DFT results

1. tetragonal NaBTiO4 (I-4, no. 82): HISS lowest optical phonon frequency at Γ (imaginary shown as negative) 126.1 cm-1
2. trigonal NbPt3S8 (P-3m1, no. 164): rVV10 lowest optical phonon frequency at Γ (imaginary shown as negative) -111.8 cm-1
3. monoclinic MoOBr2I2 (C2/m, no. 12), +1.5% biaxial strain in the (001) plane: DFT (LDA) lowest optical phonon frequency at Γ (imaginary shown as negative) -50.32 cm-1
4. MgZnSSe (R3m): DFT-r2SCAN lowest optical phonon frequency at Γ (imaginary shown as negative) 41.92 cm-1, ⟨ε∞⟩ 4.918, long-wavelength refractive index n∞ averaged over polarisation directions 2.218, refractive index difference ne − no -0.043
5. trigonal LaY2LuO6 (P3m1, no. 156): DFT-HSE06 lowest optical phonon frequency at Γ (imaginary shown as negative) 66.60 cm-1
6. rhombohedral AuSiAs (R3m, no. 160), +3% uniaxial strain along [11-20]: DFT-r2SCAN lowest optical phonon frequency at Γ (imaginary shown as negative) 84.82 cm-1, ⟨ε∞⟩ 10.98, long-wavelength refractive index n∞ averaged over polarisation directions 3.314
7. orthorhombic TaPd2 (Immm, no. 71): optB88-vdW lowest optical phonon frequency at Γ (imaginary shown as negative) 114.7 cm-1
8. Ge2Sn2S3Se (R3m): rev-vdW-DF2 lowest optical phonon frequency at Γ (imaginary shown as negative) 42.26 cm-1
9. SnSi7 (Cm): DFT-PBEsol lowest optical phonon frequency at Γ (imaginary shown as negative) 65.87 cm-1
10. orthorhombic SeOF2 (Pca2_1, no. 29), at 8 GPa: rVV10 lowest optical phonon frequency at Γ (imaginary shown as negative) 26.56 cm-1
11. trigonal Al3NAs2 (P3m1, no. 156): PET-OMat-S (machine-learned potential) lowest optical phonon frequency at Γ (imaginary shown as negative) 44.89 cm-1
12. wurtzite InP: DFT-PBEsol lowest optical phonon frequency at Γ (imaginary shown as negative) 49.89 cm-1